First-principles data

When cyclo[CCCH2CH2CCHCH2CH] adsorbed on Ru(0001) is calculated with rev-vdW-DF2 (remark: this method missed its lab check), the formation energy (against CH4(g) and H2(g)) is 6.83 eV. We ran optB88-vdW//rev-vdW-DF2 on Mo(N(CH3)2) adsorbed on Mo(110) precovered with 10.7 O per nm² (simulation cell of 1.12 nm² in the surface plane) (remark: the same calculation in rev-vdW-DF2 missed its lab check on clean surfaces; the layer rearranges into a higher form than its reference, and a lower one may exist; the layer has a lower arrangement that the search missed) and found that its formation energy (against Mo(s), CH4(g), NH3(g) and H2(g)) is 1.97 eV and its change in adsorption energy from the clean surface (positive if weaker) is 0.34 eV. When the O-site F dopant in a-InGaZnO4 (O site originally coordinated by two Ga (1.86, 1.90 Å), Zn (2.06 Å) and In (2.29 Å), EF at the CBM, referenced to ½F2 and ½O2) is calculated with HSE06 (relaxed in HSE06) (remark: a learned potential made the glass; not checked against measurements; one site in one model; the ion has left its site, so it's more like an interstitial near a neutral vacancy), the formation energy (charge -1) is 0.84 eV. We ran RPBE//rev-vdW-DF2 on H adatom on Rh(111) already carrying 7.9 O atoms/nm² (simulation cell of 1.01 nm² in the surface plane) (remark: the same calculation in rev-vdW-DF2 missed its lab check on clean surfaces; the search may have missed a lower arrangement of the layer) and found that its formation energy (against H2(g)) is -0.03 eV and its change in adsorption energy from the clean surface (positive if weaker) is 0.34 eV. We ran r2SCAN+rVV10//rev-vdW-DF2 on AlH2/Ir(111) (remark: the same calculation in rev-vdW-DF2 missed its lab check; a bond is so stretched that an adsorbate may be little more than its pieces) and found that its formation energy (against Al(s) and H2(g)) is -2.60 eV.